DFT results

the reaction HCOOH* → COOH* + H* on Mo(110) precovered with 6.2 O per nm², 1.12 nm² cell / RPBE//rev-vdW-DF2 (remark: the barrier may be too high, as the path starts above the reactants' lowest state; the layer rearranges into a higher form than its reference, and a lower one may exist) / reverse activation barrier from the separately adsorbed products: 0.86 eV / energy of the transition state less that on the clean surface, both relative to the gas: 0.55 eV
reaction H2* → 2 H* on Ru(0001) precovered with 1.9 PhEt per nm², 1.59 nm² cell, PhEt: ethylbenzene / optB88-vdW//rev-vdW-DF2 (remark: the same calculation in rev-vdW-DF2 missed its lab check on clean surfaces' barriers) / reverse activation barrier from the separately adsorbed products: 0.81 eV / energy of the transition state relative to the gas-phase reactant: -0.24 eV
reaction CO2* → CO* + O* on Rh(111) precovered with 9.9 CO per nm², 1.01 nm² of surface per periodic cell / RPBE//rev-vdW-DF2 (remark: the barrier may be too high, as the path starts above the reactants' lowest state) / reverse activation barrier from the separately adsorbed products: 1.09 eV / energy of the transition state relative to the gas-phase reactant: 2.38 eV / energy of the transition state less that on the clean surface, both relative to the gas: 1.30 eV
reaction Ir(acac)3* → Ir(CH3C(O)CC(CH3)O)(acac)2* + H* on Ir(111) precovered with 23.6 B per nm², 1.61 nm² cell, acac: acetylacetonate / optB88-vdW//rev-vdW-DF2 (remark: the same calculation in rev-vdW-DF2 missed its lab check on clean surfaces' barriers; the surface itself rearranges; the layer rearranges into a higher form than its reference, and a lower one may exist; the search may have missed a lower arrangement of the layer) / reverse activation barrier from the separately adsorbed products: 4.77 eV
the reaction SiCl4* → SiCl3* + Cl* on Si-terminated tetragonal MoSi2(112) precovered with 7.3 N per nm², 1.24 nm² cell / r2SCAN+rVV10//rev-vdW-DF2 (remark: the same calculation in rev-vdW-DF2 missed its lab check on clean surfaces' barriers; the surface itself rearranges; the layer rearranges into a lower form than its reference; the layer has a lower arrangement that the search missed; may include a further rebuilding of the surface) / reverse activation barrier from the separately adsorbed products: 1.81 eV
splitting of surface-bound CHC into surface-bound C2 and H on the Co/Si-terminated (100) face of CoSi already carrying 13.7 adsorbed silicon atoms per square nanometer, 1.17 nm² of surface per periodic cell / optB88-vdW//rev-vdW-DF2 (remark: the same calculation in rev-vdW-DF2 missed its lab check on clean surfaces' barriers; the surface itself rearranges; the layer rearranges into a higher form than its reference, and a lower one may exist) / reverse activation barrier from the separately adsorbed products: 1.34 eV
reaction Ti(C6H6)2* → Ti(cyclo[CCHCHCHCHCH])(C6H6)* + H* on Si-terminated C54-TiSi2(111) precovered with 15.4 Si per nm², 1.82 nm² of surface per periodic cell / r2SCAN+rVV10//rev-vdW-DF2 (remark: the same calculation in rev-vdW-DF2 missed its lab check on clean surfaces' barriers; the surface itself rearranges; the layer rearranges into a lower form than its reference; the barrier may be too high, as the path starts above the reactants' lowest state; the layer is metastable; the barrier may be too low, as DFT didn't follow the whole path) / reverse activation barrier from the separately adsorbed products: 2.03 eV
the reaction Al(Cp)* → Al* + (Cp)* on Al-terminated θ-CuAl2(001) precovered with 10.9 Al per nm², 1.46 nm² cell / r2SCAN+rVV10//rev-vdW-DF2 (remark: the same calculation in rev-vdW-DF2 missed its lab check on clean surfaces' barriers; an adsorbed state may be short-lived) / reverse activation barrier from the separately adsorbed products: 0.77 eV
reaction Al(CH3)* → Al* + CH3* on Al/Sc-terminated Al3Sc(111) precovered with 9.5 C per nm², 1.16 nm² of surface per periodic cell / rev-vdW-DF2 (remark: this method missed its lab check on clean surfaces' barriers; the surface itself rearranges; the layer rearranges into a lower form than its reference; an adsorbed state may be short-lived; the layer has a lower arrangement that the search missed; the barrier may be far too high, as the path may not begin at the reactant's lowest pose; may include a further rebuilding of the surface; the products may have a lower form, or attract; the top lies below the separated reactants or products) / reverse activation barrier from the separately adsorbed products: -0.38 eV